* bare amorphous InGaZnO4, F atom (bonded to Ga of the surface; F-surface Ga 1.74 Å) of reacted XeF2 (split into Xe (on Zn) and 2 × F (on Ga)), coverage 0.86 per nm²: r²SCAN ΔSCF on r²SCAN+rVV10 geometries (remark: not checked against measurements; one small patch, and a learned potential made the glass; other products may be lower) ΔBE(F 1s) vs. F bonded to Xe in XeF$_{2}$(g) -1.13 eV, initial-state contribution to the F 1s core-level shift relative to F bonded to Xe in gas-phase XeF$_{2}$ -0.70 eV, screening contribution to the F 1s binding energy shift with respect to F bound to Xe in gaseous XeF$_{2}$ -0.43 eV
* non-crystalline HfO$_{2}$ carrying 6.7 OH per nm² of surface, F atom (in ClF, which has no bond to the surface; bonded to Cl; accepting an H bond from O) of reacted ClF3 (split into ClF (with no bond to the surface) and 2 × F (on Hf)), adsorbed at a surface density of 0.84 × 10¹⁴ per cm²: r²SCAN ΔSCF on r²SCAN+rVV10 geometries (remark: not checked against measurements; one small patch, and a learned potential made the glass; other products may be lower; less sure, as electrons probably drifted into a level that the hole pulls down) F 1s core-electron binding energy (CEBE) shift referenced to the mean CEBE of the inequivalent F atoms attached to Cl in an isolated ClF$_{3}$ molecule -3.55 eV, final-state (screening) part of the F 1s shift (relative to F bonded to Cl in gaseous ClF3, the mean over its unlike such atoms) -1.73 eV
* pristine Al(111), F atom (bonded to Al of the surface) of reacted CF2 (split into CF (on Al) and F (on Al)), adsorbed at a surface density of 0.91 × 10¹⁴ per cm²: RPBE ΔSCF on r²SCAN+rVV10 geometries (remark: not checked against measurements; other products may be lower) ΔBE(F 1s) vs. F bonded to C in CF$_{2}$(g) (adsorbate-free surface work function Φ added) -7.61 eV
* H-terminated Si(100)-(2×1) (one H per dimer atom), F atom (in F2S; bonded to S; one of 2 alike) of reacted SF4 (split into F2S (on Si) and 2 × F (on Si)), adsorbed at a surface density of 0.85 × 10¹⁴ per cm²: PBEsol ΔSCF on r²SCAN+rVV10 geometries (remark: not checked against measurements; other products may be lower) F 1s core-electron binding energy (CEBE) shift referenced to the mean CEBE of the inequivalent F atoms attached to S in an isolated SF$_{4}$ molecule -4.59 eV
* dried amorphous SiO2, with strained, exposed Si and 1.4 free OH per nm², F atom (bonded to Si of the surface; one of 2 alike) of reacted ClF3 (split into ClFO (with O from the slab, with no bond to the surface) and 2 × F (on Si)), coverage 0.69 per nm²: r²SCAN ΔSCF on r²SCAN+rVV10 geometries (remark: not checked against measurements; one small patch, and a learned potential made the glass; the surface is metastable, as it has a lower form; other products may be lower) F 1s core-electron binding energy (CEBE) shift referenced to the mean CEBE of the inequivalent F atoms attached to Cl in an isolated ClF$_{3}$ molecule -0.69 eV, initial-state part of the F 1s shift (relative to F bonded to Cl in gaseous ClF3, the mean over its unlike such atoms) -1.09 eV, final-state (screening) part of the F 1s shift (relative to F bonded to Cl in gaseous ClF3, the mean over its unlike such atoms) 0.40 eV
* bare C54-TiSi2(001), F atom (bonded to Mo, and to Ti of the surface; one of 3 alike) of intact adsorbed MoF6, coverage 0.64 per nm²: RPBE ΔSCF on r²SCAN+rVV10 geometries (remark: not checked against measurements; the thin slab distorts; the surface is metastable, as it has a lower form; partly dissociated, with a bond stretched by over 18%; at best metastable, as a reacted form is lower; a bond of the surface opens) ΔBE(F 1s) vs. F bonded to Mo in MoF$_{6}$(g) (adsorbate-free surface work function Φ added) -5.07 eV
* pristine Mo(110), F atom (bonded to 2 Mo of the surface) of the adsorbed product of the step WF5* → WF4* + F* (earlier: WF6 dissociates at its bond to F), adsorbed at a surface density of 0.89 × 10¹⁴ per cm²: RPBE ΔSCF on r²SCAN+rVV10 geometries (remark: not checked against measurements; the product may have lower forms) ΔBE(F 1s) vs. F bonded to W in WF$_{6}$(g) (adsorbate-free surface work function Φ added) -4.56 eV
* clean (110)-oriented RuAl surface, F atom (bonded to Ti, and to Ru of the surface) of intact adsorbed TiF4, adsorbed at a surface density of 1.00 × 10¹⁴ per cm²: PBEsol ΔSCF on r²SCAN+rVV10 geometries (remark: not checked against measurements) ΔBE(F 1s) vs. F bonded to Ti in TiF$_{4}$(g) (adsorbate-free surface work function Φ added) -3.96 eV